Simulation summary

Within hybrid DFT (HSE06), ErMgF5 (Immm, #71) (remark: 4f levels left out) is found to have a calculated VBM–CBM gap of 9.86 eV.
Na5OsO6 (C2/m) was studied in r2SCAN+rVV10, where its calculated VBM–CBM gap equals 0.20 eV.
CaBe(CO3)F2 (Pm, #6) was studied in hybrid DFT (HSE06), where its calculated VBM–CBM gap equals 7.77 eV.
Pb2O3 (P21/c, #14) was studied in hybrid DFT (HSE06), where its calculated VBM–CBM gap equals 2.00 eV.
Within GW (G₀W₀@r2SCAN), RbLiSiP2 (Cmme, #67) is found to have a calculated VBM–CBM gap of 2.27 eV.
LiCaAs (Pnma) was studied in hybrid DFT (HSE06), where its calculated VBM–CBM gap equals 1.84 eV.
As measured, CuBr (F-43m) has a band gap of 3.08 eV. Within HSEsol, CuBr (Fm-3m) is found to have a calculated VBM–CBM gap of 1.88 eV.
NaInF4 (I41/amd) was studied in r2SCANh, where its calculated VBM–CBM gap equals 5.67 eV.